{"formula": "La3YNi8", "sg": "Cm", "case": "neutral V_{Ni} (site 4 of 4), 36-atom cell, chemical potentials of the pure elements", "xc": "DFT-PBEsol", "defect formation energy [eV]": 1.74}
{"formula": "ScAlN2", "sg": "Pm", "xc": "DD-r2SCANH", "calculated widest gap near the Fermi level [eV]": 4.937, "calculated gap between filled and empty levels [eV]": 4.937}
{"formula": "B20 ruthenium monosilicide", "case": "Ti_{Ru}, 1 out of 16", "xc": "DFT-r2SCAN", "substitution energy [eV]": 0.08}
{"formula": "CdZnGe2O6", "sg": "C2/c", "xc": "DFT-PBEsol", "static permittivity": 9.0}
{"formula": "Ba6ZrS8", "sg": "Fm-3m", "case": "As_{S} (5-fold site), 1 out of 16", "xc": "DFT (LDA)", "net spin moment of the cell [μB]": 1.002, "largest spin moment on one atom [μB]": 0.293}
{"formula": "(110) Pd2NiAu surface", "sg": "P4/mmm", "case": "d_slab = 7.9 Å", "xc": "DFT-PBEsol", "surface energy [J/m2]": 1.81}
{"formula": "CoAl3", "sg": "P42/mnm", "case": "(100) surface, 12.4 Å film", "xc": "OFR2", "work function [eV]": 4.23}
{"formula": "(10-10) MgZn5Se4Te2 surface", "sg": "P31m", "case": "d_slab = 6.2 Å", "xc": "TM", "remark": "doubtful: it includes the strain energy of another functional's geometry", "surface energy [J/m2]": 0.37}